DFT results

Task: estimate the PBEsol result for oxygen-site fluorine (FO) in Mg2ZrO4 (space group I4_1/amd, No. 141) (1 out of 16).
Answer: total magnetization of the cell 1 μ_B and largest local spin magnetic moment μ_spin 0.201 μ_B

Task: estimate the PBEsol result for Hf substituting for La in Ba2LaRuO6 (space group P-1) (1 in 4) (remark: not the ground state).
Answer: total magnetization of the cell 11 μ_B and largest local spin magnetic moment μ_spin 1.576 μ_B

Task: estimate the PBEsol result for tellurium-site bismuth (BiTe) in FrKAg2Te2 (space group P-3m1, No. 164) (1 out of 8) (remark: doubtful: the moment doesn't fit the electron count, so bands are partly filled on this k-mesh).
Answer: total magnetization of the cell 0.522 μ_B and largest local spin magnetic moment μ_spin 0.095 μ_B

Q: What does r²SCAN+D3(BJ) give for Sb substituting for Ge in SrZrGe2O7 (space group C2) (1 in 6)?
A: The total magnetization of the cell is 1 μ_B and the largest local spin magnetic moment μ_spin is 0.179 μ_B.

Q: What does PBEsol+SOC give for niobium-site tin (SnNb) in Ba3SrNb2O9 (space group P-3m1, No. 164) (1 out of 4)?
A: The total magnetization of the cell is 0.994 μ_B, the largest local spin magnetic moment μ_spin is 0.250 μ_B and the max. abs. orbital moment on a single atom is 0.006 μ_B.

Task: estimate the PBEsol+U result for phosphorus-site tin (SnP) in LaCrP2O8 (space group P-3, No. 147) (1 out of 6).
Answer: total magnetization of the cell 8 μ_B and largest local spin magnetic moment μ_spin 2.779 μ_B

Q: What does r2SCAN give for zinc-site cobalt (CoZn) in Cu2ZnSnS4 (space group I-4, No. 82) (1 out of 4)?
A: The total magnetization of the cell is 3 μ_B and the largest local spin magnetic moment μ_spin is 2.299 μ_B.

Task: estimate the r²SCAN+rVV10 result for selenium-site tantalum (TaSe) (site 2 of 2) in ε-InSe (1 out of 16) (remark: doubtful: the moment doesn't fit the electron count, so bands are partly filled on this k-mesh).
Answer: total magnetization of the cell 0.566 μ_B and largest local spin magnetic moment μ_spin 0.241 μ_B